DFT results

CoOsO4 (Cmmm, No. 65)
functional: r2SCAN
density: 8.99 g/cm³
energy above competing phases: -18 meV/atom
cohesive energy: 5.24 eV/atom
states at Fermi level: 0.26 per eV per atom

Na3BiSnO5 (C2/m, No. 12)
functional: r2SCAN
density: 5.84 g/cm³
energy above competing phases: 40 meV/atom
cohesive energy: 4.00 eV/atom

Ta3B7 (P6/m, No. 175)
functional: PBE
density: 10.85 g/cm³
energy above competing phases: -39 meV/atom
cohesive energy: 7.44 eV/atom
states at Fermi level: 0.22 per eV per atom

MnPd3O4 (Cmmm, No. 65)
functional: r²SCAN+U
density: 7.17 g/cm³
energy above competing phases: 81 meV/atom